First-principles data

ordered W₀.₅Mo₀.₅Ru₃ (P6̄m2, no. 187), -1.5% uniaxial deformation along [11̄00]; PBE; lattice parameter a 5.444 angstrom; c-axis length 4.375 angstrom; density 12.98 g/cm³; avg. NN distance rNN 2.696 angstrom; shortest bond length from Ru to its first coordination sphere 2.695 angstrom; longest Ru bond length in the first coordination shell 2.776 angstrom
Li₂MnCoP₂ (P4̄m2, no. 115); AM05; D(E) averaged from about 0.2 eV below to about 0.2 eV above EF 0.521 states/eV per atom
Ag₃Zn₃InSn (Pm, no. 6); r2SCAN (remark: doubtful: it includes the strain energy of another functional's geometry); E_f 0.08 eV per atom
Be2AsI (P3m1); PET-OMat-S+D3(BJ) (machine-learned potential); C44 8.43 GPa; νH 0.280